With r2SCAN with semicore states, we obtain for an O atom (bonded to 1 Ga and 2 Zn at 1.81 to 1.99 Å) in amorphous InGaZnO4 cooled from the melt at 270 K/ps (quenched structure 1, no defects) (remark: such values missed their lab check; a learned potential made the glass) a quadrupole coupling C_Q of ¹⁷O of 4.99 MHz.